First-principles data

BiMg2Pd5 [Pbam] / r2SCAN meta-GGA / 400–700 nm absorption cross section per volume of a sphere in water in the small-particle limit 19 μm²/μm³ / 700–1350 nm absorption cross section per volume of a sphere in water in the small-particle limit 4.4 μm²/μm³
Fe3Pd [P4/mmm] / r2SCAN meta-GGA / net magnetic moment μ 2.3 Bohr magnetons per atom
TaNiPd2 [I4/mmm] / r2SCAN meta-GGA / CIELAB lightness L* 80 / redness (a*) 0.00 / color parameter b* -2 / chroma C* 2
AsF6NiRb [P3] / r2SCAN+U / size of the Ni NMR quadrupolar coupling C_Q 3.75 MHz / highest zero-field quadrupole resonance frequency of the Ni nuclei 1.88 MHz / electric field gradient (EFG) V_zz at arsenic nuclei -9.99 ×10²¹ V/m² / η of the EFG at As 0.00 / size of the As NMR quadrupolar coupling C_Q 75.1 MHz / highest zero-field quadrupole resonance frequency of the As nuclei 37.5 MHz
Br4ORe [I4/m] / r2SCAN+rVV10 / calculated band-gap energy (incl. SOC) 0.00 eV
Pt2Se3V [P2_1/m] / r2SCAN+rVV10 / Pt 5d electron count per atom (filled states) 8.8 / occupied Pt 5d band center relative to the Fermi level -3.65 eV / V 3d electron count per atom (filled states) 3.8 / occupied V 3d band center relative to the Fermi level -2.12 eV / Se 4p electron count per atom (filled states) 4.3 / occupied Se 4p band center relative to the Fermi level -3.79 eV
ZnMnF4 [C2/c] / r2SCAN+U / mean Mn spin moment together with the spin it induces in its surroundings 5 μ_B
CeCo2CsF8 [R-3] / r2SCAN+U shifted to the HSE06 gap / refractive index perpendicular to the c axis at 589 nm 1.49 / refractive index at 589 nm for light polarized along c 1.50